Relaxed structures from a DFT study of an adlayer of Cp on Mo/Si-terminated tetragonal MoSi2(110)

They can include metastable forms and reference structures, such as a clean host or a free molecule. Learned potentials proposed many of the starting structures, and made any amorphous part.

A slab (C20H20Mo36Si72), relaxed in rev-vdW-DF2 with the first 54 atoms held:
148
Lattice="13.6297 0 0 -6.8034 11.8102 0 0 0 25" pbc="T T F"
Si 3.422 0.648 6
Si 7.966 0.648 6
Si 12.509 0.648 6
Mo 1.138 1.968 6
Mo 5.681 1.968 6
Mo 10.224 1.968 6
Si -1.147 3.289 6
Si 3.396 3.289 6
Si 7.94 3.289 6
Si 1.154 4.585 6
Si 5.698 4.585 6
Si 10.241 4.585 6
Mo -1.13 5.905 6
Mo 3.413 5.905 6
Mo 7.956 5.905 6
Si -3.415 7.226 6
Si 1.129 7.226 6
Si 5.672 7.226 6
Si -1.113 8.521 6
Si 3.43 8.521 6
Si 7.973 8.521 6
Mo -3.398 9.842 6
Mo 1.145 9.842 6
Mo 5.689 9.842 6
Si -5.683 11.162 6
Si -1.139 11.162 6
Si 3.404 11.162 6
Mo 0 0 8.274
Mo 4.543 0 8.274
Mo 9.086 0 8.274
Si 2.259 1.321 8.274
Si 6.802 1.321 8.274
Si 11.345 1.321 8.274
Si 0.017 2.616 8.274
Si 4.56 2.616 8.274
Si 9.103 2.616 8.274
Mo -2.268 3.937 8.274
Mo 2.275 3.937 8.274
Mo 6.819 3.937 8.274
Si -0.009 5.257 8.274
Si 4.534 5.257 8.274
Si 9.077 5.257 8.274
Si -2.251 6.553 8.274
Si 2.292 6.553 8.274
Si 6.835 6.553 8.274
Mo -4.536 7.873 8.274
Mo 0.008 7.873 8.274
Mo 4.551 7.873 8.274
Si -2.277 9.194 8.274
Si 2.266 9.194 8.274
Si 6.809 9.194 8.274
Si -4.519 10.49 8.274
Si 0.024 10.49 8.274
Si 4.568 10.49 8.274
Si 3.417 0.655 10.544
Mo 5.65 1.971 10.524
Mo 10.231 1.971 10.527
Si -1.141 3.28 10.541
Si 5.696 4.59 10.535
Mo -1.116 5.872 10.523
Mo 3.405 5.899 10.539
Mo 7.949 5.911 10.51
Si -3.402 7.202 10.547
Si 1.124 7.224 10.533
Si -1.107 8.53 10.549
Si 7.999 8.507 10.524
Mo -3.386 9.846 10.506
Mo 1.139 9.836 10.491
Mo 5.685 9.823 10.545
Si 3.37 11.172 10.512
Si 7.942 0.649 10.552
Si 12.497 0.636 10.585
Mo 1.152 1.988 10.559
Si 3.39 3.303 10.609
Si 7.945 3.304 10.561
Si 1.169 4.579 10.609
Si 10.232 4.578 10.627
Si 5.688 7.23 10.596
Si 3.396 8.537 10.56
Si -5.677 11.147 10.561
Si -1.133 11.158 10.613
Mo 9.049 0.009 12.676
Mo 6.786 3.944 12.679
Si 2.312 6.704 12.741
Mo -0.003 7.835 12.68
Mo -4.486 7.867 12.682
Si 4.447 10.519 12.697
Mo 6.837 11.77 12.731
Mo 4.515 0.013 12.777
Si 2.225 1.154 12.792
Si 6.8 1.342 12.789
Si -0.133 2.456 12.782
Si 4.609 2.621 12.795
Si 9.051 2.624 12.815
Mo -2.233 3.888 12.796
Si -0.032 5.285 12.79
Si 4.646 5.375 12.751
Si -2.252 6.523 12.775
Mo 4.546 7.92 12.774
Si 6.935 9.142 12.762
Si -2.235 9.166 12.79
Si 2.154 9.247 12.841
Si -4.459 10.422 12.781
Si 11.258 1.266 12.88
Si 6.926 6.535 12.874
Si 9.063 5.247 13.146
Si 0.002 10.477 13.12
Mo 2.39 4.13 13.221
C 4.951 9.565 14.519
C 6.404 9.979 14.552
H 6.619 11.076 14.778
H 4.199 10.244 14.982
C 10.893 4.722 15.075
C 4.928 8.179 15.064
C -1.383 11.725 15.118
C 11.002 3.318 15.239
C 3.507 4.662 15.234
C 9.445 5.082 15.158
C 2.267 5.37 15.228
C -0.318 10.69 15.169
C 1.796 3.11 15.289
C 3.212 3.267 15.268
C 1.213 4.408 15.262
H 0.15 4.627 15.342
H 4.499 5.105 15.311
H -1.945 5.426 15.328
H 2.138 6.448 15.305
C -2.627 11.073 15.273
H 5.599 0.962 15.354
H 1.257 2.17 15.361
H 3.937 2.46 15.351
C 7.087 8.99 15.415
C 9.666 2.809 15.549
H 11.919 2.798 15.519
H 4.023 7.792 15.54
C -0.996 9.46 15.549
C -2.357 9.665 15.535
H -3.569 11.571 15.503
C 8.774 3.852 15.577
H 9.152 6.035 15.615
H 0.666 10.932 15.583
H 9.435 1.76 15.736
H 7.698 3.764 15.743
C 6.223 7.958 15.68
H -0.499 8.497 15.693
H -3.118 8.903 15.704
H 8.136 9.048 15.705
H 6.475 7.067 16.258

A slab (C20H20Mo36Si72), relaxed in rev-vdW-DF2 with the first 54 atoms held:
148
Lattice="13.6297 0 0 -6.8034 11.8102 0 0 0 25" pbc="T T F"
Si 3.422 0.648 6
Si 7.966 0.648 6
Si 12.509 0.648 6
Mo 1.138 1.968 6
Mo 5.681 1.968 6
Mo 10.224 1.968 6
Si -1.147 3.289 6
Si 3.396 3.289 6
Si 7.94 3.289 6
Si 1.154 4.585 6
Si 5.698 4.585 6
Si 10.241 4.585 6
Mo -1.13 5.905 6
Mo 3.413 5.905 6
Mo 7.956 5.905 6
Si -3.415 7.226 6
Si 1.129 7.226 6
Si 5.672 7.226 6
Si -1.113 8.521 6
Si 3.43 8.521 6
Si 7.973 8.521 6
Mo -3.398 9.842 6
Mo 1.145 9.842 6
Mo 5.689 9.842 6
Si -5.683 11.162 6
Si -1.139 11.162 6
Si 3.404 11.162 6
Mo 0 0 8.274
Mo 4.543 0 8.274
Mo 9.086 0 8.274
Si 2.259 1.321 8.274
Si 6.802 1.321 8.274
Si 11.345 1.321 8.274
Si 0.017 2.616 8.274
Si 4.56 2.616 8.274
Si 9.103 2.616 8.274
Mo -2.268 3.937 8.274
Mo 2.275 3.937 8.274
Mo 6.819 3.937 8.274
Si -0.009 5.257 8.274
Si 4.534 5.257 8.274
Si 9.077 5.257 8.274
Si -2.251 6.553 8.274
Si 2.292 6.553 8.274
Si 6.835 6.553 8.274
Mo -4.536 7.873 8.274
Mo 0.008 7.873 8.274
Mo 4.551 7.873 8.274
Si -2.277 9.194 8.274
Si 2.266 9.194 8.274
Si 6.809 9.194 8.274
Si -4.519 10.49 8.274
Si 0.024 10.49 8.274
Si 4.568 10.49 8.274
Si 12.524 0.656 10.514
Mo 1.148 1.992 10.51
Mo 5.66 1.958 10.514
Mo 10.217 1.981 10.536
Si -1.125 3.299 10.54
Si 7.911 3.29 10.513
Mo -1.128 5.896 10.516
Mo 3.429 5.917 10.532
Mo 7.963 5.894 10.506
Si -1.09 8.503 10.545
Si 8.001 8.492 10.537
Mo 1.142 9.835 10.54
Si -5.691 11.188 10.528
Si 7.936 0.642 10.565
Si 3.409 0.672 10.557
Si 3.403 3.302 10.572
Si 1.168 4.605 10.581
Si 5.683 4.592 10.554
Si 10.239 4.578 10.577
Si -3.399 7.202 10.567
Si 1.147 7.217 10.581
Si 5.69 7.215 10.56
Si 3.44 8.525 10.607
Mo 5.688 9.844 10.582
Mo -3.393 9.851 10.578
Si -1.149 11.155 10.607
Si 3.38 11.174 10.557
Mo 9.039 0.041 12.729
Mo -0.004 0.059 12.699
Si 11.416 1.342 12.682
Si 8.951 2.636 12.739
Mo 6.79 3.914 12.678
Mo -4.503 7.822 12.723
Mo 0.045 7.835 12.731
Si 6.942 9.141 12.742
Si 6.686 1.306 12.815
Si 2.217 1.394 12.81
Si 0.055 2.646 12.779
Si 4.561 2.634 12.821
Mo 11.343 3.903 12.764
Mo 2.277 3.986 12.764
Si -0.038 5.223 12.848
Si 9.059 5.233 12.824
Si 4.541 5.301 12.827
Si -2.204 6.471 12.808
Si 6.891 6.484 12.801
Mo 4.616 7.907 12.805
Si -2.181 9.074 12.793
Si -4.604 10.577 12.753
Si 4.484 10.613 12.848
Mo -2.313 11.801 12.802
Si 2.394 6.611 12.941
Si 2.263 9.24 12.854
Si 0.042 10.468 12.867
C 5.935 9.107 14.51
C 9.458 1.836 14.554
C 10.898 2.305 14.55
C -3.144 9.146 14.591
C -3.521 10.611 14.551
C 5.507 10.556 14.607
H 9.253 0.746 14.788
H -3.977 8.409 14.816
H 6.335 11.307 14.807
H 11.673 1.668 15.023
H 6.891 8.812 15.005
C 10.846 3.696 15.059
C 4.78 8.324 15.057
H -4.461 10.929 15.053
C -2.313 11.331 15.063
C 8.701 2.837 15.337
C 2.075 4.59 15.263
H 2.794 3.782 15.421
C 2.387 5.992 15.378
C -1.933 9.061 15.44
H 4.388 0.509 15.519
H 0.125 3.535 15.501
H -1.916 4.158 15.525
C 0.669 4.477 15.456
H 3.388 6.388 15.478
H 4.999 7.357 15.52
H 7.645 2.751 15.59
C 9.524 3.905 15.605
C 0.128 5.764 15.637
C 1.189 6.702 15.607
C 4.374 10.568 15.569
H -1.454 8.13 15.738
C -1.467 10.328 15.681
H -0.924 5.994 15.791
H 1.103 7.779 15.753
C 3.965 9.285 15.792
H 3.899 11.468 15.956
H 9.223 4.809 16.136
H -0.561 10.566 16.241
H 3.128 8.998 16.429

A slab (C20H20Mo36Si72), relaxed in rev-vdW-DF2 with the first 54 atoms held:
148
Lattice="13.6297 0 0 -6.8034 11.8102 0 0 0 25" pbc="T T F"
Si 3.422 0.648 6
Si 7.966 0.648 6
Si 12.509 0.648 6
Mo 1.138 1.968 6
Mo 5.681 1.968 6
Mo 10.224 1.968 6
Si -1.147 3.289 6
Si 3.396 3.289 6
Si 7.94 3.289 6
Si 1.154 4.585 6
Si 5.698 4.585 6
Si 10.241 4.585 6
Mo -1.13 5.905 6
Mo 3.413 5.905 6
Mo 7.956 5.905 6
Si -3.415 7.226 6
Si 1.129 7.226 6
Si 5.672 7.226 6
Si -1.113 8.521 6
Si 3.43 8.521 6
Si 7.973 8.521 6
Mo -3.398 9.842 6
Mo 1.145 9.842 6
Mo 5.689 9.842 6
Si -5.683 11.162 6
Si -1.139 11.162 6
Si 3.404 11.162 6
Mo 0 0 8.274
Mo 4.543 0 8.274
Mo 9.086 0 8.274
Si 2.259 1.321 8.274
Si 6.802 1.321 8.274
Si 11.345 1.321 8.274
Si 0.017 2.616 8.274
Si 4.56 2.616 8.274
Si 9.103 2.616 8.274
Mo -2.268 3.937 8.274
Mo 2.275 3.937 8.274
Mo 6.819 3.937 8.274
Si -0.009 5.257 8.274
Si 4.534 5.257 8.274
Si 9.077 5.257 8.274
Si -2.251 6.553 8.274
Si 2.292 6.553 8.274
Si 6.835 6.553 8.274
Mo -4.536 7.873 8.274
Mo 0.008 7.873 8.274
Mo 4.551 7.873 8.274
Si -2.277 9.194 8.274
Si 2.266 9.194 8.274
Si 6.809 9.194 8.274
Si -4.519 10.49 8.274
Si 0.024 10.49 8.274
Si 4.568 10.49 8.274
Si 3.412 0.669 10.54
Mo 1.147 1.996 10.547
Mo 5.657 1.969 10.539
Mo 10.228 1.963 10.531
Si 5.707 4.593 10.537
Mo -1.108 5.873 10.522
Mo 3.411 5.897 10.545
Mo 7.962 5.914 10.519
Si 1.139 7.218 10.53
Si -1.099 8.506 10.511
Si 8.003 8.509 10.545
Mo -3.377 9.847 10.54
Mo 1.126 9.837 10.492
Si -5.701 11.171 10.516
Si 3.364 11.167 10.516
Si 12.488 0.641 10.575
Si 7.948 0.668 10.575
Si -1.148 3.282 10.551
Si 3.397 3.308 10.597
Si 7.95 3.29 10.587
Si 1.173 4.576 10.6
Si 10.238 4.556 10.6
Si -3.397 7.192 10.553
Si 5.693 7.237 10.596
Si 3.408 8.538 10.554
Mo 5.695 9.822 10.555
Si -1.146 11.169 10.583
Mo 6.79 3.967 12.688
Mo 0.013 7.833 12.658
Mo -4.462 7.865 12.708
Si -4.554 10.535 12.689
Si 4.464 10.533 12.704
Mo -6.788 11.798 12.711
Mo 2.234 11.784 12.684
Mo 4.499 0 12.783
Si 2.223 1.3 12.764
Si -0.164 2.47 12.793
Si 4.622 2.612 12.805
Mo -2.245 3.913 12.793
Si 9.073 5.226 12.843
Si -0.016 5.267 12.794
Si 4.659 5.388 12.761
Si -2.217 6.483 12.791
Si 2.332 6.699 12.758
Mo 4.55 7.921 12.772
Si -2.174 9.091 12.757
Si 6.94 9.144 12.832
Si 2.172 9.219 12.806
Si -0.005 10.461 12.806
Si 6.778 1.34 12.874
Si 11.232 1.252 12.867
Si 6.944 6.567 12.875
Si 9.007 2.575 13.167
Mo 2.434 4.106 13.244
C 4.905 9.598 14.502
C -3.11 9.137 14.567
C 6.367 9.981 14.601
C -3.457 10.612 14.559
H -3.939 8.399 14.788
H 6.584 11.076 14.81
H 4.156 10.284 14.964
H -4.413 10.944 15.013
C 10.865 3.099 15.063
C 4.828 8.208 15.053
C -2.252 11.295 15.081
C 9.403 2.76 15.169
C 10.977 4.507 15.219
C 3.525 4.744 15.247
C 1.99 3.02 15.311
C 3.381 3.327 15.284
C 1.271 4.248 15.289
C 2.217 5.317 15.255
H 4.462 5.294 15.316
H 1.973 6.375 15.332
H 1.55 2.029 15.387
H 11.651 2.402 15.362
H 4.196 2.61 15.353
H 0.191 4.346 15.365
C -1.868 9.015 15.361
H -1.736 5.028 15.489
C 9.654 5.036 15.533
H 3.895 7.866 15.509
C 6.97 9.007 15.544
H 4.483 0.462 15.56
H 9.107 1.816 15.637
C 8.753 4.001 15.58
H -1.381 8.07 15.603
C -1.383 10.274 15.626
H 9.429 6.085 15.718
H 7.678 4.1 15.755
C 6.082 7.993 15.765
H 7.991 9.058 15.919
H -0.451 10.487 16.151
H 6.282 7.115 16.382

A slab (C25H25Mo36Si72), relaxed in rev-vdW-DF2 with the first 54 atoms held:
158
Lattice="13.6297 0 0 -6.8034 11.8102 0 0 0 25" pbc="T T F"
Si 3.422 0.648 6
Si 7.966 0.648 6
Si 12.509 0.648 6
Mo 1.138 1.968 6
Mo 5.681 1.968 6
Mo 10.224 1.968 6
Si -1.147 3.289 6
Si 3.396 3.289 6
Si 7.94 3.289 6
Si 1.154 4.585 6
Si 5.698 4.585 6
Si 10.241 4.585 6
Mo -1.13 5.905 6
Mo 3.413 5.905 6
Mo 7.956 5.905 6
Si -3.415 7.226 6
Si 1.129 7.226 6
Si 5.672 7.226 6
Si -1.113 8.521 6
Si 3.43 8.521 6
Si 7.973 8.521 6
Mo -3.398 9.842 6
Mo 1.145 9.842 6
Mo 5.689 9.842 6
Si -5.683 11.162 6
Si -1.139 11.162 6
Si 3.404 11.162 6
Mo 0 0 8.274
Mo 4.543 0 8.274
Mo 9.086 0 8.274
Si 2.259 1.321 8.274
Si 6.802 1.321 8.274
Si 11.345 1.321 8.274
Si 0.017 2.616 8.274
Si 4.56 2.616 8.274
Si 9.103 2.616 8.274
Mo -2.268 3.937 8.274
Mo 2.275 3.937 8.274
Mo 6.819 3.937 8.274
Si -0.009 5.257 8.274
Si 4.534 5.257 8.274
Si 9.077 5.257 8.274
Si -2.251 6.553 8.274
Si 2.292 6.553 8.274
Si 6.835 6.553 8.274
Mo -4.536 7.873 8.274
Mo 0.008 7.873 8.274
Mo 4.551 7.873 8.274
Si -2.277 9.194 8.274
Si 2.266 9.194 8.274
Si 6.809 9.194 8.274
Si -4.519 10.49 8.274
Si 0.024 10.49 8.274
Si 4.568 10.49 8.274
Si 3.428 0.631 10.519
Mo 1.121 1.962 10.538
Mo 10.234 1.954 10.515
Si -1.164 3.313 10.518
Si 3.368 3.307 10.55
Si 10.248 4.612 10.546
Mo -1.118 5.91 10.482
Mo 3.425 5.92 10.534
Mo 7.951 5.896 10.511
Si 3.458 8.515 10.527
Mo -3.408 9.822 10.521
Mo 5.698 9.838 10.515
Si 7.997 0.639 10.553
Si 12.515 0.651 10.586
Mo 5.68 1.981 10.577
Si 7.966 3.286 10.555
Si 1.138 4.617 10.56
Si 5.695 4.577 10.595
Si -3.398 7.213 10.627
Si 1.126 7.234 10.583
Si 5.682 7.218 10.582
Si -1.129 8.502 10.579
Si 7.965 8.503 10.555
Mo 1.153 9.869 10.568
Si -5.669 11.138 10.552
Si -1.158 11.155 10.553
Si 3.436 11.157 10.576
Si 2.272 1.252 12.688
Si 6.906 1.275 12.746
Si -0.078 2.741 12.741
Mo -2.283 3.975 12.683
Mo 2.211 3.967 12.716
Mo 0.012 7.927 12.739
Si 2.396 9.142 12.712
Mo -2.315 11.8 12.708
Mo 0.024 0.018 12.772
Mo 9.122 0.002 12.8
Si 11.356 1.364 12.829
Si 4.4 2.634 12.83
Si 9.172 2.616 12.792
Mo 6.838 3.91 12.79
Si 4.468 5.247 12.838
Si 9.092 5.268 12.757
Si -0.088 5.391 12.818
Si 6.828 6.445 12.785
Mo 9.039 7.846 12.794
Mo 4.594 7.864 12.788
Si -2.323 9.163 12.823
Si 6.833 9.23 12.782
Si -4.496 10.44 12.815
Si 4.681 10.476 12.836
Si 2.279 6.547 12.865
Si -0.111 10.527 12.851
Si -2.204 6.557 13.34
C 6.44 2.284 14.512
C 1.973 10.062 14.453
C 1.187 1.215 14.552
C 4.985 1.883 14.623
C 0.838 2.688 14.56
C 0.525 9.664 14.585
H 4.788 0.789 14.837
H 1.658 3.432 14.794
H 0.349 8.551 14.766
H 2.709 9.344 14.895
H 2.138 0.882 15.018
H 7.196 1.612 14.961
C 9.356 6.916 15.039
C -0.02 0.528 15.069
C 6.509 3.668 15.06
H 5.665 6.867 15.123
C 2.091 11.393 15.102
H 8.601 6.157 15.246
C 4.858 7.61 15.201
C -4.517 8.304 15.223
C -0.407 2.808 15.349
C -2.809 6.674 15.275
H 8.126 8.709 15.448
H 7.443 4.032 15.497
H 6.87 11.354 15.536
H 3.056 11.73 15.488
C -0.889 1.547 15.614
C 4.376 2.864 15.555
H -0.88 3.753 15.615
H 3.102 6.233 15.612
C -0.033 10.568 15.612
C -3.282 8.9 15.726
H 6.093 9.439 15.7
C 5.254 3.889 15.765
H -2.518 5.743 15.777
C 3.601 7.18 15.817
C -2.312 7.944 15.825
H 3.355 2.812 15.93
C 5.182 8.869 15.87
C 0.894 11.533 15.907
H -3.176 9.958 15.968
H -1.04 10.5 16.017
H 11.821 1.331 16.16
H -1.286 8.099 16.151
H 5.05 4.776 16.366
H 7.559 0.501 16.659
C 3.191 8.141 16.722
C 4.18 9.186 16.761
H 2.271 8.121 17.307
H 4.127 10.081 17.381

A slab (C25H25Mo36Si72), relaxed in rev-vdW-DF2 with the first 54 atoms held:
158
Lattice="13.6297 0 0 -6.8034 11.8102 0 0 0 25" pbc="T T F"
Si 3.422 0.648 6
Si 7.966 0.648 6
Si 12.509 0.648 6
Mo 1.138 1.968 6
Mo 5.681 1.968 6
Mo 10.224 1.968 6
Si -1.147 3.289 6
Si 3.396 3.289 6
Si 7.94 3.289 6
Si 1.154 4.585 6
Si 5.698 4.585 6
Si 10.241 4.585 6
Mo -1.13 5.905 6
Mo 3.413 5.905 6
Mo 7.956 5.905 6
Si -3.415 7.226 6
Si 1.129 7.226 6
Si 5.672 7.226 6
Si -1.113 8.521 6
Si 3.43 8.521 6
Si 7.973 8.521 6
Mo -3.398 9.842 6
Mo 1.145 9.842 6
Mo 5.689 9.842 6
Si -5.683 11.162 6
Si -1.139 11.162 6
Si 3.404 11.162 6
Mo 0 0 8.274
Mo 4.543 0 8.274
Mo 9.086 0 8.274
Si 2.259 1.321 8.274
Si 6.802 1.321 8.274
Si 11.345 1.321 8.274
Si 0.017 2.616 8.274
Si 4.56 2.616 8.274
Si 9.103 2.616 8.274
Mo -2.268 3.937 8.274
Mo 2.275 3.937 8.274
Mo 6.819 3.937 8.274
Si -0.009 5.257 8.274
Si 4.534 5.257 8.274
Si 9.077 5.257 8.274
Si -2.251 6.553 8.274
Si 2.292 6.553 8.274
Si 6.835 6.553 8.274
Mo -4.536 7.873 8.274
Mo 0.008 7.873 8.274
Mo 4.551 7.873 8.274
Si -2.277 9.194 8.274
Si 2.266 9.194 8.274
Si 6.809 9.194 8.274
Si -4.519 10.49 8.274
Si 0.024 10.49 8.274
Si 4.568 10.49 8.274
Si 8.001 0.653 10.511
Mo 1.137 1.963 10.485
Mo 5.688 1.995 10.534
Mo 10.244 1.977 10.514
Si 3.369 3.294 10.517
Si 1.128 4.576 10.548
Si 10.254 4.593 10.547
Mo -1.142 5.926 10.543
Mo 3.422 5.907 10.513
Mo 7.97 5.917 10.544
Si 5.678 7.212 10.547
Si 3.441 8.499 10.532
Mo 5.69 9.81 10.534
Si -5.687 11.157 10.545
Si -1.156 11.188 10.537
Si 3.398 0.666 10.562
Si 12.521 0.655 10.561
Si -1.132 3.279 10.613
Si 7.975 3.286 10.551
Si 5.688 4.575 10.585
Si -3.425 7.231 10.611
Si 1.137 7.22 10.565
Si -1.112 8.531 10.574
Si 7.979 8.512 10.597
Mo -3.41 9.815 10.564
Mo 1.137 9.846 10.565
Si 3.426 11.165 10.571
Mo 9.098 0.031 12.705
Mo 4.515 0.055 12.702
Si 6.898 1.357 12.679
Mo 2.237 3.931 12.666
Si 2.363 9.13 12.731
Mo 6.822 11.758 12.689
Si 11.385 1.285 12.825
Si 2.14 1.369 12.83
Si 9.186 2.576 12.808
Si 4.428 2.662 12.765
Mo -2.26 3.946 12.768
Mo 6.836 3.92 12.764
Si 9.072 5.137 12.764
Si 4.46 5.214 12.843
Si 0.004 5.271 12.806
Si -2.178 6.537 12.825
Si 2.296 6.49 12.794
Si 6.755 6.452 12.753
Mo 4.538 7.831 12.752
Mo -0.001 7.918 12.791
Si 6.757 9.202 12.797
Si -2.184 9.338 12.801
Si -4.502 10.656 12.806
Si -0.025 10.658 12.819
Si 4.571 10.47 12.859
Si 0.019 2.607 13.153
Mo 9.021 7.759 13.236
C 6.423 2.295 14.52
C 1.309 9.079 14.473
C 4.96 1.902 14.57
C 0.966 10.547 14.576
H 4.716 0.822 14.8
H 1.845 11.235 14.788
H 2.263 8.754 14.939
H 7.178 1.619 14.975
H 5.461 7.486 14.966
C 6.475 3.68 15.061
C -1.423 3.853 15.13
C 0.159 8.349 15.074
C -0.315 2.859 15.197
C 9.247 6.524 15.237
C 4.515 7.957 15.249
C 10.997 3.139 15.279
H 9.473 5.464 15.302
C 7.952 7.113 15.269
H -2.342 7.449 15.314
C -3.42 7.572 15.269
C 8.112 8.527 15.314
C -4.124 8.812 15.313
C 4.299 2.918 15.424
H -1.299 4.905 15.377
H 7.022 6.559 15.372
H 7.311 9.256 15.419
H -3.67 9.796 15.392
C 11.319 1.747 15.55
H 10.029 3.58 15.508
H 7.385 4.046 15.543
H 0.337 7.372 15.532
C -0.15 10.619 15.548
C 12.688 1.605 15.581
H 0.653 3.148 15.616
H 5.19 10.095 15.586
H 13.23 0.671 15.75
H 10.588 0.96 15.728
H 3.252 2.884 15.721
C 5.186 3.932 15.678
H 3.303 6.139 15.821
C -0.597 9.355 15.808
C 4.525 9.275 15.863
H -0.578 11.541 15.939
C 3.548 7.184 16.006
H 4.966 4.822 16.269
H -1.413 9.124 16.494
C 3.584 9.302 16.878
C 2.986 8 16.974
H 3.339 10.159 17.505
H 2.2 7.718 17.674

A slab (C25H25Mo36Si72), relaxed in rev-vdW-DF2 with the first 54 atoms held:
158
Lattice="13.6297 0 0 -6.8034 11.8102 0 0 0 25" pbc="T T F"
Si 3.422 0.648 6
Si 7.966 0.648 6
Si 12.509 0.648 6
Mo 1.138 1.968 6
Mo 5.681 1.968 6
Mo 10.224 1.968 6
Si -1.147 3.289 6
Si 3.396 3.289 6
Si 7.94 3.289 6
Si 1.154 4.585 6
Si 5.698 4.585 6
Si 10.241 4.585 6
Mo -1.13 5.905 6
Mo 3.413 5.905 6
Mo 7.956 5.905 6
Si -3.415 7.226 6
Si 1.129 7.226 6
Si 5.672 7.226 6
Si -1.113 8.521 6
Si 3.43 8.521 6
Si 7.973 8.521 6
Mo -3.398 9.842 6
Mo 1.145 9.842 6
Mo 5.689 9.842 6
Si -5.683 11.162 6
Si -1.139 11.162 6
Si 3.404 11.162 6
Mo 0 0 8.274
Mo 4.543 0 8.274
Mo 9.086 0 8.274
Si 2.259 1.321 8.274
Si 6.802 1.321 8.274
Si 11.345 1.321 8.274
Si 0.017 2.616 8.274
Si 4.56 2.616 8.274
Si 9.103 2.616 8.274
Mo -2.268 3.937 8.274
Mo 2.275 3.937 8.274
Mo 6.819 3.937 8.274
Si -0.009 5.257 8.274
Si 4.534 5.257 8.274
Si 9.077 5.257 8.274
Si -2.251 6.553 8.274
Si 2.292 6.553 8.274
Si 6.835 6.553 8.274
Mo -4.536 7.873 8.274
Mo 0.008 7.873 8.274
Mo 4.551 7.873 8.274
Si -2.277 9.194 8.274
Si 2.266 9.194 8.274
Si 6.809 9.194 8.274
Si -4.519 10.49 8.274
Si 0.024 10.49 8.274
Si 4.568 10.49 8.274
Si 3.423 0.634 10.515
Mo 1.117 1.965 10.541
Mo 10.235 1.958 10.529
Si -1.166 3.313 10.527
Si 3.364 3.309 10.549
Mo -1.136 5.915 10.502
Mo 3.419 5.921 10.536
Mo 7.959 5.894 10.52
Si -1.123 8.515 10.549
Si 3.463 8.514 10.526
Mo -3.41 9.828 10.51
Mo 5.7 9.835 10.519
Si -5.671 11.139 10.548
Si -1.155 11.164 10.547
Si 8.002 0.637 10.552
Si 12.513 0.649 10.591
Mo 5.677 1.977 10.573
Si 7.962 3.284 10.56
Si 1.136 4.613 10.563
Si 5.695 4.575 10.59
Si 10.233 4.604 10.566
Si -3.413 7.215 10.591
Si 1.127 7.233 10.579
Si 5.683 7.215 10.577
Si 7.968 8.507 10.56
Mo 1.155 9.866 10.573
Si 3.438 11.156 10.583
Mo 4.494 0.006 12.705
Si 2.271 1.256 12.689
Si 6.906 1.269 12.739
Mo -2.281 3.973 12.701
Mo 2.209 3.968 12.722
Mo -0.011 7.917 12.716
Si 2.416 9.14 12.719
Mo 0.032 0.008 12.772
Si 4.4 2.641 12.819
Si 9.169 2.612 12.808
Si -0.088 2.724 12.764
Mo 6.813 3.892 12.779
Si 4.475 5.238 12.832
Si -0.064 5.375 12.815
Si 6.853 6.448 12.777
Mo 9.09 7.847 12.77
Mo 4.608 7.852 12.791
Si -2.326 9.209 12.762
Si 6.843 9.21 12.784
Si -4.489 10.441 12.816
Si -0.102 10.525 12.837
Mo 2.313 11.802 12.81
Si 11.349 1.352 12.852
Si 9.039 5.243 12.893
Si 2.284 6.549 12.866
Si -2.227 6.582 12.916
Si 4.691 10.471 12.851
C 1.195 1.185 14.549
C 6.423 2.248 14.502
C 1.947 10.026 14.463
C 4.973 1.831 14.602
C 0.813 2.651 14.584
C 0.497 9.624 14.574
H 4.779 0.735 14.815
H 1.617 3.406 14.824
H 0.32 8.511 14.756
H 7.183 1.579 14.95
H 2.678 9.308 14.923
H 2.153 0.862 15.007
C 0.007 0.459 15.06
C 6.478 3.626 15.056
H 5.591 6.686 15.102
C 2.05 11.357 15.117
C -4.25 7.533 15.227
C 4.912 7.541 15.2
C -0.427 2.725 15.389
C -2.828 7.369 15.396
H -2.102 8.178 15.39
H -4.773 8.473 15.42
C 4.346 2.807 15.524
H 7.407 3.996 15.493
C 8.809 6.242 15.503
H 6.925 11.283 15.518
H 3.006 11.697 15.522
C 12.749 1.452 15.63
H 7.741 6.048 15.568
H 6.431 9.158 15.627
C -0.081 10.522 15.594
H -0.93 3.65 15.667
C -2.558 6.032 15.718
H 2.992 6.443 15.69
C 5.218 3.835 15.752
C 9.838 5.329 15.778
C 5.436 8.756 15.816
H 3.323 2.745 15.891
H -1.566 5.627 15.903
C 3.625 7.316 15.851
C 0.839 11.49 15.905
H 9.716 4.271 16.008
H -1.095 10.444 15.986
H 11.836 1.206 16.175
H 5.002 4.713 16.362
H 7.492 0.454 16.659
C 3.381 8.359 16.729
C 4.508 9.253 16.707
H 2.484 8.49 17.335
H 4.602 10.163 17.299
